When As4TeY5 in Immm is calculated with r²SCAN+rVV10, the mean Bader charge (Y) is 1.79 e, the mean Bader charge (As) is -1.88 e and the mean Bader charge (Te) is -1.42 e. We ran r2SCAN meta-GGA on Ba2La4Ti5O18 in R3m and found that its mean Bader charge (Ba) is 1.56 e, its mean Bader charge (La) is 2.18 e, its mean Bader charge (Ti) is 2.31 e and its mean Bader charge (O) is -1.30 e. We ran r2SCAN meta-GGA on In3RuSc in Pm-3m and found that its mean Bader charge (Sc) is 1.44 e, its mean Bader charge (Ru) is -1.05 e and its mean Bader charge (In) is -0.13 e. When weberite-type Dy3O7Ta in C2221 is calculated with r2SCAN meta-GGA, the mean Bader charge (Dy) is 2.21 e, the mean Bader charge (Ta) is 3.04 e and the mean Bader charge (O) is -1.38 e. When Al3CaLiN4 in I41/a is calculated with r2SCAN meta-GGA, the mean Bader charge (Li) is 0.87 e, the mean Bader charge (Ca) is 1.51 e, the mean Bader charge (Al) is 2.47 e and the mean Bader charge (N) is -2.45 e. We ran r2SCAN meta-GGA on Au2PtSr6 in Pnnm and found that its mean Bader charge (Sr) is 1.10 e, its mean Bader charge (Pt) is -2.38 e and its mean Bader charge (Au) is -2.10 e. When O3PrV in P21/c is calculated with r²SCAN+U, the mean Bader charge (Pr) is 2.20 e, the mean Bader charge (V) is 1.93 e and the mean Bader charge (O) is -1.38 e. When InRbSiTe4 in P21/m is calculated with r²SCAN+rVV10, the mean Bader charge (Rb) is 0.82 e, the mean Bader charge (In) is 0.87 e, the mean Bader charge (Si) is 0.92 e and the mean Bader charge (Te) is -0.65 e. We ran r²SCAN+rVV10 on Al2Br8GaK in R-3 and found that its mean Bader charge (K) is 0.90 e, its mean Bader charge (Ga) is 0.72 e, its mean Bader charge (Al) is 2.36 e and its mean Bader charge (Br) is -0.79 e. We ran r²SCAN+U on NpO4Rh in I41md and found that its mean Bader charge (Rh) is 1.45 e, its mean Bader charge (Np) is 2.70 e and its mean Bader charge (O) is -1.04 e. We ran r²SCAN+rVV10 on Cl3FU in C2/m and found that its mean Bader charge (U) is 2.54 e, its mean Bader charge (Cl) is -0.61 e and its mean Bader charge (F) is -0.72 e. We ran r2SCAN meta-GGA on HgPdRh2O6 in Cmmm and found that its mean Bader charge (Hg) is 1.04 e, its mean Bader charge (Pd) is 1.02 e, its mean Bader charge (Rh) is 1.63 e and its mean Bader charge (O) is -0.89 e. We ran r2SCAN meta-GGA on As2Mg3Pd2 in Pbcm and found that its mean Bader charge (Mg) is 1.62 e, its mean Bader charge (Pd) is -0.98 e and its mean Bader charge (As) is -1.45 e. We ran r2SCAN meta-GGA on Ga4NiV3 in Pmn21 and found that its mean Bader charge (V) is 0.68 e, its mean Bader charge (Ni) is -0.51 e and its mean Bader charge (Ga) is -0.39 e. We ran r2SCAN meta-GGA on Cu3SiSr2 in Pmm2 and found that its mean Bader charge (Sr) is 1.36 e, its mean Bader charge (Cu) is -0.64 e and its mean Bader charge (Si) is -0.80 e. We ran r2SCAN meta-GGA on YIr2Al2 in I4/mmm and found that its mean Bader charge (Y) is 1.84 e, its mean Bader charge (Ir) is -2.94 e and its mean Bader charge (Al) is 2.02 e. When Bi2HfTi3 in C2/m is calculated with r2SCAN meta-GGA, the mean Bader charge (Hf) is 0.87 e, the mean Bader charge (Ti) is 0.59 e and the mean Bader charge (Bi) is -1.31 e. We ran r²SCAN+U on K3Ra2UO6 in C2/m and found that its mean Bader charge (K) is 0.82 e, its mean Bader charge (Ra) is 1.56 e, its mean Bader charge (U) is 2.71 e and its mean Bader charge (O) is -1.38 e. When BaSrGa2Ge2 in P63/mmc is calculated with r2SCAN meta-GGA, the mean Bader charge (Ba) is 1.20 e, the mean Bader charge (Sr) is 1.35 e, the mean Bader charge (Ga) is -0.33 e and the mean Bader charge (Ge) is -0.95 e. We ran r2SCAN meta-GGA on Cr2O8Rb2Sr in R-3m and found that its mean Bader charge (Rb) is 0.89 e, its mean Bader charge (Sr) is 1.72 e, its mean Bader charge (Cr) is 2.17 e and its mean Bader charge (O) is -0.98 e. When DyI3O9 in P21/c is calculated with r2SCAN meta-GGA, the mean Bader charge (Dy) is 2.32 e, the mean Bader charge (I) is 2.73 e and the mean Bader charge (O) is -1.17 e. We ran r2SCAN meta-GGA on Hf2Sn in Cmmm and found that its mean Bader charge (Hf) is 0.69 e and its mean Bader charge (Sn) is -1.38 e. When As2Cs3S4 in C2/c is calculated with r²SCAN+rVV10, the mean Bader charge (Cs) is 0.81 e, the mean Bader charge (As) is 0.57 e and the mean Bader charge (S) is -0.90 e. We ran r2SCAN meta-GGA on AgGa4Ir3Sr2 in P-4m2 and found that its mean Bader charge (Sr) is 1.42 e, its mean Bader charge (Ir) is -1.34 e, its mean Bader charge (Ag) is -0.32 e and its mean Bader charge (Ga) is 0.38 e.